According to r²SCAN, ZrCr3 (space group R-3m) has a bulk modulus B0 of 84 GPa. At the HSE06 level, SrCaHfTiO6 (space group No. 216) shows a calculated band-gap energy of 4.1 eV. According to HSE06, Cu4CoBr6F (space group No. 8) has a maximum magnitude of the atomic-sphere moment μ(Co) of 2.65 μ_B and a maximum magnitude of the atomic-sphere moment μ(Cu) of 0.34 μ_B. At the r²SCAN level, Fe2CoRh (space group No. 123) shows an ε′(633 nm) of 4.8 and an Im(ε) at 633 nm of 20. According to r²SCAN shifted to the HSE06 gap, type III KGdP4O12 has a long-wavelength limit of the optical refractive index n∞ of 1.57, an electronic dielectric constant of 2.47, a RI at 589 nm of 1.58, a static electronic birefringence of 0.007, an optical anisotropy Δn (589 nm) of 0.008 and an Abbe number of 94. According to r²SCAN, SrAgP (space group No. 109) has a silver 4d occupation number per atom of 9.8, an occupied Ag 4d band center relative to the valence band maximum of -5.29 eV, a phosphorus 3p occupation number per atom of 4.6 and an occupied P 3p band center relative to the valence band maximum of -2.45 eV. According to r²SCAN, Zr4GaC2Sb (space group P-6m2) has an unscreened plasma energy of the conduction electrons of 4.09 eV, a minimum unscreened plasma energy over polarizations of 2.39 eV, a lowest plasmon energy ħω_pl of 18.23 eV, a quasi-static Q_LSPR (−ε1/ε2) at 633 nm of 0.19, a fraction of incident sunlight absorbed by an opaque specimen of 43 % and a luminous transmittance of a 10 nm thick film of 32 %. At the r²SCAN level, Ti3Si4 (space group No. 63) shows a C11 of 246 GPa, a C12 of 91.0 GPa, a C13 of 98.4 GPa, a C22 of 278 GPa, a C23 of 74.0 GPa and a C33 of 231 GPa.